According to r2SCAN+rVV10, La₆SnS₄ (Cmcm, no. 63) has a magnetisation of 0.040 T and a spin polarisation at Fermi level of 5 %.
According to r2SCAN+U+rVV10, Pb₃MnBr₈ (C222, no. 21) has a magnetisation of 0.14 T.